Simulation summary

Crystal, Space group, Functional, Remark, Electron-phonon coupling strength calculated with r2SCAN for 0.05 added electrons per atom, Logarithmic average phonon frequency ω_log at a doping of 0.05 electrons per atom in r2SCAN [meV], "Superconducting critical temperature Tc at an electron doping of 0.05 per atom (anisotropic theory, r2SCAN) [K]", Tc at 0.05 e/atom electron doping (r2SCAN) [K]
SrBi2O6, P-31m, r²SCAN, -, 0.607, 22.3, 7.1, 5.4
gahnite (ZnAl2O4), -, r²SCAN, -, 0.332, 40.8, 0.5, 0.5
Pb2Sb2Te5, P-3m1, r²SCAN, the doped crystal may be unstable, 0.53, 7.6, 1.2, 1.1
BiScTe3, R3m, r²SCAN, -, 0.23, 9.6, 0.0, 0.0
BaMg2Sb2, P-3m1, r²SCAN, -, 0.164, 13.2, 0.0, 0.0
LiCaAs, Pnma, r²SCAN, -, 0.17, 20.4, 0.0, 0.0